First-principles data

Bi at a substitutional site adjacent to Ge at a substitutional site in Si (charge +1, atom: Si with 3 Si at 2.34 Å and 1 Bi at 2.62 Å, 2.6 Å from the defect) was studied in HSE06 ΔSCF on r²SCAN geometries (remark: such values missed their lab check; one k-point can split like atoms by about 0.3 eV; the frozen core may make Si's shifts 10 to 20% too large), where its change in silicon 2p binding energy from its perfect-crystal value equals 0.51 eV. A Si atom (bonded to 4 O at 1.61 to 1.63 Å; 4.7 Å into the amorphous SiO2 from the interface at the C face (000-1) of 4H-SiC) in a stack of SiO₂ on the (0001) and (000-1) surfaces of 4H-SiC was studied in HSE06 ΔSCF (remark: atoms' shifts narrowly missed their lab check; one small model of the interface; the frozen core made Si's shifts 12% too large in test molecules; includes this model's interface dipole), where its Si 2p core-level shift with respect to the mean binding energy in the 4H-SiC interior equals 2.79 eV. A Si atom (bonded to 1 H at 1.69 Å and 4 Si at 2.34 to 2.49 Å; bonded to the added H; 7.8 Å into the Si from the interface) at interstitial H (charge -1; 8.9 Å into the Si from the interface) in a stack of model 3 of the SiO₂/Si(001) interface was studied in HSE06 ΔSCF (remark: atoms' shifts narrowly missed their lab check; one small model of the interface; the frozen core made Si's shifts 12% too large in test molecules), where its Si 2p core-level shift relative to the mean binding energy inside defect-free Si equals -0.48 eV. A Si atom (bonded to 4 N at 1.71 to 1.84 Å; 3.1 Å from the defect's centre; 6.9 Å into the amorphous Si3N4 from the interface) at an N vacancy (charge -2; spin moment 1 μB; 4.6 Å into the amorphous Si3N4 from the interface) in a stack of SiO₂/Si₃N₄ interface was studied in PBEsol ΔSCF on HSE06 geometries (remark: atoms' shifts narrowly missed their lab check; one small model of the interface; the mean of any spin-split line; atoms move off their sites; the frozen core made Si's shifts 12% too large in test molecules), where its XPS binding-energy shift of Si 2p from the same atom's defect-free value equals -1.25 eV.